Simulation summary

According to PET-OMat-S (machine-learned potential), the (010) surface of In2AlAs3 (space group Imm2) (6.3 Å film) has a surface energy of 0.51 J m-2.
According to LDA, a (001) slab of Ag$_3$Au$_4$La$_2$ (about 7 Å thick (on the ordered crystal's own axes), with Pt for the outermost Au) (remark: doubtful) has an average DOS within approximately ±0.2 eV of the Fermi level of 0.515 states/eV per atom.
At the HISS level, BaV2F6 (space group P-31m) (remark: not the ground state) shows a magnetic moment of 0.67 μB per atom.
At the r2SCAN level, a neutral vacant Nb site in MoNbN$_2$ (space group P$\bar{6}$m2, #187) (36-atom cell) shows an average DOS within approximately ±0.4 eV of the Fermi level of 0.340 states/eV per atom.
According to SOGGA, Ir substituting for Pt in AgPtF$_4$ (space group Fmmm, #69) (1 in 4) has an average DOS within approximately ±0.4 eV of the Fermi level of 0.921 states/eV per atom, a spin polarisation of the electronic states near the Fermi level of -12.39 %, a net magnetic moment of the simulation cell (spin only) of 2.325 Bohr magnetons and a maximum site-projected spin moment of 1.676 Bohr magnetons.
According to HSE06, a (101)-oriented Ru$_3$MoV$_2$ surface (space group P4/mmm, #123) (11.1 Å film) has an average DOS within approximately ±0.2 eV of the Fermi level of 0.325 states/eV per atom, a spin polarisation of the electronic states near the Fermi level of 1.71 % and a maximum site-projected spin moment of 2.046 Bohr magnetons.
According to HSE06, a neutral N interstitial in Ba2MgAu4Si3 (space group P-4m2) (40-atom cell, from the pure elements) (remark: doubtful: it includes the strain energy of another functional's geometry) has a formation enthalpy of 0.29 eV.
At the HSE06 level, a (110)-oriented Nb$_5$Te$_4$ surface (space group I4/m, #87) (14.5 Å film) shows a work function φ of 3.90 eV.